formula & space group & theory & elastic stiffness constant C$_{11}$ [GPa] & elastic stiffness constant C$_{12}$ [GPa] & elastic stiffness constant C$_{13}$ [GPa] & elastic stiffness constant C$_{33}$ [GPa] & elastic stiffness constant C$_{44}$ [GPa] & elastic stiffness constant C$_{14}$ [GPa] \\
\hline
trigonal Sc-Pd-Ga-Sn compound ScPd$_2$Ga$_2$Sn & P-3m1, No. 164 & r2SCAN & 154 & 94.8 & 63.0 & 124 & 1.4 & 2.2 \\